First-principles data

When SrCaPbMoO6 in Pc is calculated with Meep, on r²SCAN with the gap of HSE06, the 248 nm extinction ratio as a wire-grid polarizer is 25.5 dB and the transmission of the wire grid at 248 nm is 49 %. When Mg6TaO8 in Cmme, #67 is calculated with r2SCAN, the mass per unit volume is 4.91 g cm⁻³, the E_compound − E_competing phases is 73 meV/atom and the cohesion energy is 5.64 eV atom⁻¹. When AcAs in Fm-3m, #225 is calculated with HSEsol, the heat of formation is -1.7 eV atom⁻¹. When NiO in Fm-3m (temperature: 300, grain: 20) is calculated with PBEsol (remark: without scattering by spins), the largest eigenvalue of the κ_l tensor at room temperature (Peierls–Boltzmann equation, DFT-PBEsol) is 17.43 W m⁻¹ K⁻¹, the directionally averaged isotopically pure lattice thermal conductivity κ_lat at room temperature from the Boltzmann transport equation with the PBEsol functional is 18.07 W m⁻¹ K⁻¹, the a-axis lattice thermal conductivity at room temperature (BTE, PBEsol) is 17.43 W m⁻¹ K⁻¹, the PBEsol phonon thermal conductivity in the b direction at room temperature from Boltzmann transport theory is 17.43 W m⁻¹ K⁻¹ and the phonon contribution to the thermal conductivity along c at room temperature (Peierls–Boltzmann equation, GGA-PBEsol) is 17.43 W m⁻¹ K⁻¹. As measured, NiO (Fm-3m) has a thermal conductivity of 20 W/(m K) (ceramic, 300 K, 11.5% porosity) and a thermal conductivity of 45 W/(m K) (298 K). We ran r²SCANh, of the electrons alone, at long wavelengths on LiZnAlP2 in I2_12_12_1, #24 and found that its optical birefringence is 0.024 and its refractive index (RI) is 2.797. When Be4SiAs(100) in Cmmm, #65 is calculated with r2SCAN (remark: perhaps lowered by a distortion), the surface energy γ is 0.1 J m⁻². When InV3O9(11-1) in C2/m, #12 is calculated with r²SCAN+rVV10, the surface energy γ is 0.9 J m⁻². When Na2Ag4PbBr4Cl4 in I4/mmm, #139 is calculated with HSE06, the calculated min. direct gap is 2.50 eV. When GeSbTe in Pnna is calculated with HSE06+D3, the heat of formation is 0.0 eV atom⁻¹. When GeRu3O8 in Pmmm, #47 is calculated with SCAN, the magnetization M is 0.0 μB per atom. When Lu3InO6(111) in Ia-3, #206 is calculated with r2SCAN, the VBM depth below vacuum is 5.9 eV. When Zn4In2As3I5 in Amm2, #38 is calculated with r²SCAN+rVV10, the G-modulus is 16 GPa and the elastic modulus (E) is 40 GPa. We ran r2SCAN on Ba2PbInTi2Nb2O12(112) in P-4m2, #115 and found that its surface energy γ is 0.9 J m⁻². We ran r2SCAN on SrGe3Si4 in P-3m1, #164 and found that its mass per unit volume is 3.83 g cm⁻³ and its Fermi-level density of states is 0.04 per eV per atom. When TiNiZn2 in Fm-3m, #225 is calculated with r2SCAN, the magnetization M is 0.0 μB per atom. We ran r2SCAN on ordered Mg0.2Zn0.8O in I-4, #82 and found that its conduction-band density of states effective mass is 0.24 m_0, its hole DOS mass is 4.30 m_0, its electron effective mass in the lightest direction is 0.25 m_0, its heaviest principal electron mass is 0.25 m_0, its magnitude of the exchange splitting of the conduction band edge is 0.00 eV and its smallest separation ΔE_min to the next band for near-edge hole states is 0.00 eV. When La2Be2SiO7 in P2_1, #4 is calculated with HSE06, the heat of formation is -3.2 eV atom⁻¹. When Na2PO3 in C2/m, #12 is calculated with r²SCAN+rVV10, the B_0 is 49 GPa. We ran r2SCAN on Zn2Pt2SnO8 in Cmc2_1, #36 and found that its G-modulus is 57 GPa and its elastic modulus (E) is 151 GPa. We ran HSE06 on LiAlSi2N4 in Pc, #7 and found that its calculated min. direct gap is 6.30 eV. We ran r2SCAN on LiPd2Be15(02-21) in P3m1, #156 and found that its surface energy γ is 2.1 J m⁻². When NiPtS2 in P42/m is calculated with r2SCAN, the calculated band gap E_g is 0.0 eV. We ran PBEsol on Cs7Ag4 in C2/m, #12 and found that its mass per unit volume is 2.73 g cm⁻³, its E_compound − E_competing phases is 47 meV/atom and its Fermi-level density of states is 0.75 per eV per atom. When LiZn3 in Pnma, #62 is calculated with r2SCAN, the atomic volume is 14 A^3/atom. We ran HSE06 on double perovskite Sr2AlTaO6 and found that its magnetization M is 0.0 μB per atom. When Sc2C in P-3m1, #164 is calculated with rev-vdW-DF2, the heat of formation is -0.5 eV atom⁻¹. We ran r²SCAN+rVV10 on the (010) surface of Cs2Au2Cd in Immm and found that its surface energy γ is 0.3 J m⁻². We ran r2SCAN on MoSI in F-43m, #216 and found that its atomic volume is 24 A^3/atom. We ran r²SCAN+rVV10 on cubic AlP(110) and found that its surface energy γ is 1.2 J m⁻². When LiTiOF3 in Pc, #7 (gap: HSE06, wavelength: 546, thickness: 500) is calculated with r²SCAN with independent particles and HSE06's gap, where absorption reaches 1 per μm, the absorption onset (α = 1 μm⁻¹) is 4.75 eV. When wurtzite GaN (temperature: 300) is calculated with r2SCAN, the phonon thermal conductivity κ_ph in the direction where it is highest, from the Boltzmann equation with r2SCAN at room temperature is 232.55 W m⁻¹ K⁻¹, the direction-averaged phonon thermal conductivity of the isotopically pure crystal at room temperature from the Boltzmann transport equation with r2SCAN is 314.80 W m⁻¹ K⁻¹, the 4ph scattering rate Γ_4ph normalised by the total rate for heat-carrying modes at room temperature (BTE with r2SCAN force constants) is 5.8 %, the mean free path above which phonons carry half of the heat at room temperature (Boltzmann transport, r²SCAN) is 356.6 nm, the phononic thermal conductivity κ_ph parallel to the crystallographic a axis at room temperature from the BTE at the r2SCAN level is 229.54 W m⁻¹ K⁻¹ and the BTE-calculated b-direction phonon thermal conductivity κ_ph at room temperature in r2SCAN is 229.54 W m⁻¹ K⁻¹. Experimentally, GaN (P63mc) has a thermal conductivity of 2 W/(cm K) (single crystal, 1e+18 carriers per cm³, in the basal plane, 298 K, n-type, laser flash). When LiTc6Ir in P-6m2 is calculated with r2SCAN, the atomic volume is 14 A^3/atom.